{"formula": "Ag3NbO4", "sg": "I-42m", "xc": "PBEsol", "ΔE_f [eV atom⁻¹]": -1.10}
{"formula": "triclinic Sc2TeSe", "sg": "P1", "xc": "SevenNet-l3i5 (machine-learned potential)", "ΔE_f [eV atom⁻¹]": -1.35}
{"formula": "trigonal NbPt4SSe9", "sg": "P3m1", "xc": "HSE06", "remark": "doubtful: it includes the strain energy of another functional's geometry", "ΔE_f [eV atom⁻¹]": -0.57}
{"formula": "tetragonal VMnAl2", "sg": "P4/mmm", "xc": "r2SCAN", "remark": "doubtful", "ΔE_f [eV atom⁻¹]": -0.31}
{"formula": "Co2Cu2Ni", "sg": "P-1", "case": "P-1 order with 61% unlike pairs", "xc": "HSE06", "remark": "doubtful: it includes the strain energy of another functional's geometry", "ΔE_f [eV atom⁻¹]": 0.04}
{"formula": "rhombohedral Ca3Sn2GeF18", "sg": "R32", "xc": "r²SCAN+rVV10", "remark": "doubtful: it includes the strain energy of another functional's geometry", "ΔE_f [eV atom⁻¹]": -3.35}
{"formula": "VMo3Au2", "sg": "P1", "xc": "HSE06", "ΔE_f [eV atom⁻¹]": 0.15}
{"formula": "hexagonal YRh3B2", "sg": "P6/mmm", "xc": "SevenNet-0 (machine-learned potential)", "ΔE_f [eV atom⁻¹]": -0.73}